Computed values

KUSiO5 in C2/c
functional: r²SCAN+U
volume: 15.1 A^3/atom

Pt₃GaO₈ in R3̄m
functional: r²SCAN+rVV10
imaginary part of the interband dielectric function at 3 eV: 2.5
imaginary part of the interband dielectric function at 5 eV: 8.2

BaIn₆Sn in P4/mmm
functional: r2SCAN
400–700 nm absorption cross section per volume of a sphere in water in the small-particle limit: 10 μm²/μm³
700–1350 nm absorption cross section per volume of a sphere in water in the small-particle limit: 3.6 μm²/μm³

Ba₂YHO₃ in P4/nmm
functional: r2SCAN
1s orbital population per H atom (occupied states): 1.6
DOS-weighted average of E − E_VBM over occupied H 1s states: -0.73 eV